Simulation summary

1. ZrO₂/SiO₂ bilayer on (001) silicon, Zr atom (bonded to 5 O at 1.98 to 2.20 Å; 8.6 Å from the defect's centre; 0.7 Å into the amorphous SiO2 from the SiO2/ZrO2 interface nearest the channel's upper face) at interstitial H (charge +1; 0.9 Å into the Si from the Si/SiO2 interface at the channel's upper face) in a stack: HSE06 ΔSCF (remark: atoms' shifts narrowly missed their lab check; one small model of the interface; a final state kept from drawing electrons into an empty level; includes this model's interface dipole) Zr 3d core-level shift with respect to the mean binding energy in the interior of a-ZrO₂ without the defect 0.76 eV
2. monoclinic zirconium dioxide (P2₁/c, monoclinic), V_O–Ga_Zr center, charge -3, on the O site with 3 Zr at 2.05 to 2.16 Å, atom: Zr with 6 O at 2.08 to 2.24 Å and 1 Ga at 2.75 Å, 2.1 Å from the defect: r2SCAN ΔSCF (remark: such values missed their lab check, which had only other elements) Zr 3d core-level shift relative to the perfect crystal -2.05 eV, Zr 3d BE shift due to initial-state effects, relative to the perfect lattice -1.00 eV, ΔEB(Zr 3d) due to final-state effects (vs. the pristine host) -1.05 eV
3. amorphous ZrO2 on amorphous SiO2, Zr atom (bonded to 7 O at 1.98 to 2.39 Å; 2.9 Å from the defect's centre; 0.9 Å into the amorphous ZrO2 from the interface) at an O vacancy (charge +1; spin moment 1 μB; 2.8 Å into the amorphous ZrO2 from the interface) in a stack: r2SCAN ΔSCF on HSE06 geometries (remark: atoms' shifts narrowly missed their lab check; one small model of the interface; the mean of any spin-split line; includes a wider rearrangement of the stack; atoms move off their sites) Zr 3d core-level shift with respect to the mean binding energy in the interior of a-ZrO₂ without the defect -0.83 eV
4. Hf₀.₅Zr₀.₅O₂ on SiO₂ (both amorphous), Zr atom (bonded to 6 O at 1.92 to 2.25 Å; 2.2 Å from the defect's centre; 4.7 Å into the amorphous Hf0.5Zr0.5O2 from the other interface) at an O vacancy (charge +2; 5.6 Å into the amorphous Hf0.5Zr0.5O2 from the interface) in a stack: r2SCAN ΔSCF on HSE06 geometries (remark: atoms' shifts narrowly missed their lab check; one small model of the interface; includes a wider rearrangement of the stack) Zr 3d BE shift vs. the same atom without the defect 0.49 eV
5. ZrO₂ on Al₂O₃ (both amorphous), Zr atom (bonded to 5 O at 2.01 to 2.19 Å and 1 Al at 3.15 Å; 2.1 Å from the defect's centre; 1.0 Å into the amorphous ZrO2 from the interface) at an O vacancy (charge 0; 0.1 Å into the amorphous Al2O3 from the interface) in a stack: HSE06 ΔSCF (remark: atoms' shifts narrowly missed their lab check; one small model of the interface) Zr 3d core-level shift with respect to the mean binding energy in the interior of a-ZrO₂ without the defect -0.61 eV
6. baddeleyite-type hafnia, Zr_Hf–Si_Hf center, charge 0, atom: Zr with 7 O at 2.02 to 2.37 Å, part of the defect: PBEsol ΔSCF on r2SCAN geometries (remark: such values missed their lab check, which had only other elements) Zr 3d core-level shift with respect to Zr_Hf in the 0 charge state 0.00 eV
7. hexagonal lanthana (P3̄m1, trigonal), Zr_La–F_O center, charge +2, on the O site with 6 La at 2.73 Å, atom: Zr with 5 O at 2.04 to 2.17 Å, part of the defect: HSE06 ΔSCF on r2SCAN geometries (remark: such values missed their lab check, which had only other elements) Zr 3d core-level shift with respect to Zr_La in the +1 charge state 0.03 eV
8. TiN(001)/m-ZrO₂(010)/TiN(001) stack with 5.5 extra O atoms per nm², Zr atom (bonded to 6 O at 2.02 to 2.27 Å and 1 Cl at 2.57 Å; bonded to the added Cl; 3.5 Å into the monoclinic ZrO2(010) from the electrode's outer plane) at interstitial Cl (2.3 Å into the monoclinic ZrO2(010) from the electrode's outer plane) in a stack: PBEsol ΔSCF on r2SCAN geometries (remark: atoms' shifts narrowly missed their lab check; one small model of the interface; a final state screened by an electron from the metal, up to 1 eV under the poorly screened one; the shift's zero is unsure by a few tenths of an eV) zirconium 3d core-electron binding energy relative to its average between 3 and 5.5 Å from the metal in defect-free monoclinic ZrO₂(010) -0.43 eV, Zr 3d binding-energy shift excluding final-state screening, referenced to the average 3 to 5.5 Å from the metal in monoclinic ZrO₂(010) without the defect -0.29 eV, final-state (screening) component of the Zr 3d binding-energy shift with respect to the mean peak position 3–5.5 Å from the metal in monoclinic ZrO₂(010) without the defect -0.14 eV